{"compound": "Hf₂Si₂O₅N₂ (amorphous)", "system": "reaction Hf-O + NH3 → Hf-NH2 + H-O of one molecule with one Hf-O bond, one typical scissile bond (2.33 Å), attack at Hf bearing 5 O and 2 N, leaving-group O attached to 1 Si and 2 Hf at 87° and 108° to the scissile bond", "method": "transition-state theory on r2SCAN+rVV10", "remark": "not checked against measurements; a learned potential made the glass; other bonds change too; the search is unsure in glasses with a metal; the attacked bond doesn't fully break; no tunnelling or back reaction", "log10(r/s⁻¹) for the per-bond rate r at 400 °C and an equilibrium gas pressure of 1 bar": -7.5, "log10(r/s⁻¹) for the per-bond rate r at 900 °C and an equilibrium gas pressure of 1 bar": -2.2}